Simulation summary

r2SCAN, against HSE06's band edges predicts that a copper-on-magnesium antisite in Cu2MgS4Si in Pmn21 has an acceptor CTL w.r.t. VBM of 0.18 eV and a deepest defect level measured from the nearest band edge of 0.18 eV.